Calculated properties

tetragonal CrK2FrO4 (I-42m), (100) slab, t_film = 9.6 Å by r2SCAN meta-GGA -> maximum local spin moment 0.934 Bohr magnetons
cubic UCs2Br6 (Fm-3m) by GAM -> maximum local spin moment 2.236 Bohr magnetons